{"compound": "zinc yttrium oxide (ZnY₂O₄)", "space_group": "Cmcm", "method": "DFT (PBEsol)", "E_f [eV per atom]": -2.8}
{"compound": "Hg₄TeSe₃", "space_group": "P-43m", "method": "Stillinger-Weber (force field)", "transverse sound velocity vt of the polycrystalline aggregate [km/s]": 1.455, "θD from elastic constants [K]": 157.5}